First-principles data

(010) HgCd2Te3 surface (Imm2), d_slab = 20.7 Å / MS-PBEl (remark: doubtful: it includes the strain energy of another functional's geometry) / surface energy: 0.2 J m⁻²
TaPtAl (F-43m), (110) surface, 19.1 Å film / PET-OMat-S (machine-learned potential) / surface energy: 2.2 J m⁻²